At the PBEsol level, BeZn4S5 (I-4m2) shows a ΔH_f of -0.87 eV/atom.
At the PBEsol level, Au2CoFe5N2 (I4/mmm) shows a ΔH_f of -0.15 eV/atom.
According to r2SCAN+rVV10, Li3NaO4Pt (Cm) has a ΔH_f of -1.46 eV/atom.
According to r2SCAN, Co3Pt4W2 (C2/m) (remark: doubtful: it includes the strain energy of another functional's geometry) has a ΔH_f of -0.15 eV/atom.
At the PBEsol level, Nb2Si6W (C222) shows a ΔH_f of -0.57 eV/atom.
According to r2SCAN, PtSSi (Pca21) has a ΔH_f of -0.83 eV/atom.
According to AM05, C2InV5 (Immm) (remark: doubtful: it includes the strain energy of another functional's geometry) has a ΔH_f of -0.30 eV/atom.
According to r2SCAN, LaPdIn4 (Cmcm) has a ΔH_f of -0.64 eV/atom.